Calculated properties

Compound	Symmetry	System	Method	Result	expt.
tetragonal ordered AlSb0.25As0.5P0.25	#111	-	DFT (PBE)	polycrystalline transverse sound velocity 3.292 km/s; elastic-constant Debye temperature TD 375.4 K	-
rhombohedral KSbO3	#148	-	DFT (PBE)	me* 0.45 mₑ	-
CrSi2-type TaGe2	-	uniaxial strain ε = -1.5% along [0001]	DFT (r2SCAN)	calculated bandgap 0.00 eV	unstrained TaGe2 (C40, P6222): band gap = 0 eV (a metal, no gap)
monoclinic Ti2V2Si3Pd	#6	uniaxial strain ε = +1% along [001]	DFT (r2SCAN)	d_max from Pd to its first coordination shell 3.033 Å; avg. transverse strain εT -0.320 %	-